Formula & System & Theory & Remark & Interatomic distance from Ga averaged over its first nearest neighbors (1NN) [Å] & Displacement Δr of Ga relative to the host lattice site [Å] & Mean NN distance d$_{NN}$ of the replaced atom (undoped host) [Å] \\
\hline
Ge:Ga (Fd-3m, [Ga] = 6.8×10²⁰ cm⁻³, 1.56% of Ge sites) & periodic array of neutral dopants, at the undoped r2SCAN lattice, site symmetry -43m & r²SCAN & not checked against measurements & 2.430 & 0.00 & 2.458 \\